First-principles data

At the r²SCAN level, HfTi3Ru2 (Amm2) shows an average DOS within approximately ±0.4 eV of the Fermi level of 0.950 states/eV per atom and a ΔH_mix relative to Hf2Ru (I4/mmm) and Ti2Ru (I4/mmm) of 20.43 meV/atom. At the GGA-PBEsol level, rhombohedral In5Sn (R32) (remark: doubtful) shows an average DOS within approximately ±0.4 eV of the Fermi level of 0.536 states/eV per atom. At the HSEsol level, a neutral N vacancy (next to 5 Ti and 1 V) in Ti5VC3N3 (Pm) (24-atom cell) shows an average DOS within approximately ±0.4 eV of the Fermi level of 0.277 states/eV per atom. According to HSE03, Ga6Sn (P4/nbm) (remark: doubtful) has an average DOS within approximately ±0.4 eV of the Fermi level of 0.346 states/eV per atom. At the LDA level, neutral antisite lanthanum on the yttrium sublattice in cubic LaYGaAl (F-43m) (32-atom supercell) shows an average DOS within approximately ±0.4 eV of the Fermi level of 0.577 states/eV per atom. According to MS-B86bl, a titanium atom occupying a hafnium lattice site (site 2 of 3) in orthorhombic Hf3TaN4 (Pmm2) (1-in-12 replacement) has an average DOS within approximately ±0.4 eV of the Fermi level of 0.322 states/eV per atom. At the optB88-vdW level, monoclinic ScHf3Te8 (C2/m) shows an average DOS within approximately ±0.4 eV of the Fermi level of 0.280 states/eV per atom. At the HSEsol level, a manganese atom occupying an aluminum lattice site in cubic TiCu2Al (Fm-3m) (1-in-8 replacement) shows an average DOS within approximately ±0.4 eV of the Fermi level of 0.294 states/eV per atom, a spin polarization near the Fermi level of -4.26 %, a net spin magnetic moment per cell of 4.676 μB and a largest local spin magnetic moment μ_spin of 4.293 μB. According to r2SCAN+SOC, Ga8As3Sb5 (P1) has an average DOS within approximately ±0.4 eV of the Fermi level of 0.030 states/eV per atom. According to r²SCAN, a molybdenum atom occupying a vanadium lattice site in B2 VRu (Pm-3m) (1-in-16 replacement) has an average DOS within approximately ±0.4 eV of the Fermi level of 1.243 states/eV per atom. At the GGA-PBEsol level, monoclinic Nb12Al13Co (Cm) (near pair) shows an average DOS within approximately ±0.4 eV of the Fermi level of 0.598 states/eV per atom. According to r²SCAN, a chlorine atom occupying a carbon lattice site in orthorhombic Hf3CSb (Cmcm) (1-in-6 replacement) has an average DOS within approximately ±0.4 eV of the Fermi level of 0.378 states/eV per atom. At the r²SCAN level, a neutral H interstitial in Sc5Ge3 (Fmmm) (32-atom cell) shows an average DOS within approximately ±0.4 eV of the Fermi level of 0.913 states/eV per atom. According to BEEF-vdW, tetragonal La2Ir3PtSn4 (P-4m2) has an average DOS within approximately ±0.4 eV of the Fermi level of 0.678 states/eV per atom. At the HSE06 level, a neutral platinum vacancy (site 3 of 3) in orthorhombic Pt5NiGe4 (Amm2) (30-atom supercell) shows an average DOS within approximately ±0.4 eV of the Fermi level of 0.302 states/eV per atom. According to rVV10, SnPt2STe4Se (Cm) has an average DOS within approximately ±0.4 eV of the Fermi level of 0.362 states/eV per atom and a ΔH_mix relative to SnPt2SSe5 (Cm) and SnPt2STe5 (Cm) of -4.147 meV/atom. At the GGA-PBEsol level, hexagonal SrIn5 (P6/mmm) (remark: doubtful) shows an average DOS within approximately ±0.4 eV of the Fermi level of 0.545 states/eV per atom. According to PBEsol+D3(BJ), a neutral C interstitial in Ag5Al7 (Pm) (24-atom cell) has an average DOS within approximately ±0.4 eV of the Fermi level of 0.301 states/eV per atom. At the rev-vdW-DF2 level, a neutral Ge vacancy (next to 2 Ge, 3 Si and 5 W) in W4MoGe5Si5 (Cm) (30-atom cell) shows an average DOS within approximately ±0.4 eV of the Fermi level of 0.338 states/eV per atom. According to HSE06, a magnesium atom occupying an indium lattice site in cubic ZrIn6 (Fm-3m) (1-in-24 replacement) has an average DOS within approximately ±0.4 eV of the Fermi level of 0.452 states/eV per atom. At the rev-vdW-DF2 level, La2Pt3PdSn2 (P3m1) shows an average DOS within approximately ±0.4 eV of the Fermi level of 0.601 states/eV per atom. At the mBEEF level, neutral antisite manganese on the iridium sublattice in tetragonal BaMnIrAs2 (I-4m2) (25-atom supercell) (remark: not the ground state) shows an average DOS within approximately ±0.4 eV of the Fermi level of 0.507 states/eV per atom, a spin polarization near the Fermi level of 24.77 %, a net spin magnetic moment per cell of 19.95 μB and a largest local spin magnetic moment μ_spin of 3.940 μB. According to HSE03, a lead atom occupying an indium lattice site in hexagonal AuIn (P63/mmc) (1-in-16 replacement) has an average DOS within approximately ±0.4 eV of the Fermi level of 0.345 states/eV per atom. At the GGA-PBEsol level, orthorhombic Fe5Ni6Ge (Immm) shows an average DOS within approximately ±0.4 eV of the Fermi level of 0.802 states/eV per atom, a spin polarization near the Fermi level of -33.90 %, a GH of 93.77 GPa, a Hill-averaged Young's modulus of 244.7 GPa, a largest local spin magnetic moment μ_spin of 2.648 μB and a Poisson's ratio (Hill) of 0.305.